When STO [Pm-3m, #221] (cubic perovskite structure, in shear on (001) along [110], other stresses relaxed) is calculated with PBEsol (remark: in r2SCAN the structure is unstable, or nearly so, even before it's strained), the Cauchy shear stress at 1.4% shear strain is 1.60 GPa, the Cauchy shear stress at 3.5% shear strain is 4.01 GPa, the Cauchy shear stress at 7% shear strain is 8.02 GPa, the Cauchy shear stress at 10.5% shear strain is 12.0 GPa, the Cauchy shear stress at 14% shear strain is 16.0 GPa and the Cauchy shear stress at 17.5% shear strain is 20.0 GPa. When the titanium–zirconium neutral-atom pair in isolation (lowest electronic state found, relative to the separate atoms) is calculated with scalar-relativistic PBE0 (remark: not checked against measurements), the interaction energy at a separation of 0.25 Å is 9222.7 eV, the interaction energy at a separation of 0.3 Å is 6106.8 eV, the interaction energy at a separation of 0.35 Å is 4165.9 eV, the interaction energy at a separation of 0.4 Å is 2867.7 eV, the interaction energy at a separation of 0.45 Å is 2049.4 eV and the interaction energy at a separation of 0.5 Å is 1509.2 eV. When Cu/Cu(111), single adatom at an A-type step with alternating Cu and Sb edge atoms is calculated with transition-state theory on PBEsol with r²SCAN+rVV10's prefactor (remark: the same calculation in r2SCAN+rVV10 missed its lab check on barriers; the adatom is metastable, as it's lower once it enters or rearranges the surface; the added element's arrangement is assumed), the interlayer mass-transport rate per path, hopping mechanism, downward, at 25 °C is 0.0026 s⁻¹, the interlayer mass-transport rate per path, hopping mechanism, downward, at 100 °C is 2.7 s⁻¹, the interlayer mass-transport rate per path, hopping mechanism, downward, at 250 °C is 7400 s⁻¹ and the interlayer mass-transport rate per path, hopping mechanism, downward, at 400 °C is 600000 s⁻¹. When perovskite LaScO3 ((111) film at +2% biaxial strain, space group P21/c, pseudocubic axes a ≤ b ≤ c, single domain at 0 K and fixed strain) is calculated with r²SCAN+rVV10 with PBEsol's Born charges and ε∞ (remark: not checked against measurements), the relative permittivity normal to the film between −1 and +1 MV/cm is 30.9, the P_ind normal to the film (E = 1 MV/cm) is 2.64 μC/cm² and the ESD (1 MV/cm, field normal to film) is 1.32 J/cm³.